Computed values

* monoclinic HfO2 (space group P21/c), Al on Hf's site next to Sc on Hf's site, charge -1, spin 1/2, about C1 symmetry, nucleus: Hf with 7 O at 2.04 to 2.25 Å, 6.7 Å from the atom with the most spin: HSE (remark: this charge is never the stable one; the isotropic part lacks core polarization) A_iso(¹⁷⁷Hf) 1.33 MHz, dipolar ¹⁷⁷Hf hyperfine coupling constant T (A∥ = a_iso + 2T) 0.17 MHz